Calculated properties

With r2SCAN+rVV10, we obtain for HfRbCs3O4 (Ima2) a density ρ of 4.86 g/cm^3 and a cohesive energy (E_coh) of 4.54 eV atom⁻¹.